First-principles data

When PdPtNi4B2 in Amm2 (+0.8% biaxial strain in the (001) plane) is calculated with r2SCAN, the theoretical band gap Eg is 0.00 eV.
When Sc3In2N5 in Immm (+3% biaxial strain in the (100) plane, other dimensions held) is calculated with HSEsol, the theoretical band gap Eg is 1.86 eV.
When Zn₃Cd₂MgS₆ in P3m1 (P3m1 chemical order, 21% hetero-pairs) is calculated with HSE06, the theoretical band gap Eg is 2.52 eV.
We ran HSE06 on In3Al2Sb3As2 in Cm (+2% biaxial strain in the (001) plane, other dimensions held) and found that its theoretical band gap Eg is 0.60 eV.
We ran HSE06+D3(BJ) on Ti4Se7Te in P3m1 and found that its theoretical band gap Eg is 0.00 eV.
When Ba₆SiGeO₂ in I4̄2m is calculated with mBEEF, the theoretical band gap Eg is 0.44 eV.
When ordered Ta₀.₅Nb₀.₅O₂ in R3m is calculated with HISS+SOC, the theoretical band gap Eg is 0.00 eV.
In experiments on SiC (α (hexagonal), P63mc), the band gap is 2.9 eV. We ran HSE06 on 21H-carborundum and found that its theoretical band gap Eg is 2.49 eV.
When CaGa2Se2Te2 in Cccm (+2.4% biaxial strain in the (001) plane) is calculated with B3LYP, the theoretical band gap Eg is 2.12 eV.
When Cu₂CsP in I4₁/amd is calculated with B3PW91, the theoretical band gap Eg is 2.15 eV.
When As4SO7 in P-1 is calculated with HSE06+D3(BJ), the theoretical band gap Eg is 4.15 eV.
When ZnPt₂Ge₂ in P3̄m1 (at a pressure of 4 GPa) is calculated with HSE06, the theoretical band gap Eg is 0.00 eV.
We ran PBEsol on Sr2LaSnO in P4/mmm and found that its theoretical band gap Eg is 0.00 eV.
When Al₂WTi₂ in C2/m (-2.4% equibiaxial strain in (001)) is calculated with rMS-RPBEl, the theoretical band gap Eg is 0.00 eV.
We ran PBEsol+DMFT on Fe₂VTiTa₄ in P4/mmm and found that its theoretical band gap Eg is 0.00 eV.
When MnFe3Co3Pt in Pmm2 (+0.8% biaxial strain in the (010) plane) is calculated with BEEF-vdW, the theoretical band gap Eg is 0.00 eV.